| Crystal | System | Theory | Remark | Cu 2p3/2 BE (vs. EF, one-point calibration to experiment) [eV] | Cu 2p3/2 BE shift from the substrate signal [eV] |
|---|---|---|---|---|---|
| pristine Cu(111) | surface Cu atom (bonded to 9 Cu, and to N of the adsorbate; 0.2 Å above the adsorbate-free surface's top heavy atom) beside intact adsorbed Ge(NMe2)4, at a coverage of 1.14/nm² | PBEsol ΔSCF on r2SCAN+rVV10 geometries | its lab check passed, but had no case like this | 932.41 | -0.40 |